DFT results

optB88-vdW//rev-vdW-DF2 gives the reaction tmm* → CH2C(CH)CH2* + H* on Ru(0001) (tmm: trimethylenemethane) (remark: the same calculation in rev-vdW-DF2 missed its lab check) an intrinsic activation energy of the surface step, from the adsorbed reactant of 0.91 eV.
r²SCAN+rVV10//rev-vdW-DF2 gives the reaction SiH2Cl2* → SiHCl2* + H* on Mo(321) (remark: the same calculation in rev-vdW-DF2 missed its lab check; it probably has a faster way to split; the saddle is mainly another motion than the bond's breaking; further bonds break past the saddle) an intrinsic activation energy of the surface step, from the adsorbed reactant of 0.10 eV and a transition-state level on the energy profile, with the gas-phase reactant as zero of -0.86 eV.